{"compound": "(010)-oriented AlNbO₄ surface", "space_group": "C2/c, No. 15", "system": "15.1 Å thick film", "method": "GGA-PBEsol", "specific surface energy [J m-2]": 1.74}
{"compound": "(100)-oriented CsNaSb surface", "space_group": "I4/mmm, No. 139", "system": "10.9 Å thick film", "method": "r2SCAN+rVV10", "N(E) within ~0.2 eV of EF [states/eV per atom]": 0.675}
{"compound": "Al₆As₅Sb", "space_group": "P4̄m2, No. 115", "system": "P_As (site 3 of 3), 1 in every 20 substituted", "method": "r²SCAN", "ΔE_sub [eV]": -0.15}
{"compound": "anti-ThCr2Si2-type La₂BiO₂", "system": "B_O, 1 in every 10 substituted", "method": "LDA", "N(E) within ~0.4 eV of EF [states/eV per atom]": 0.225}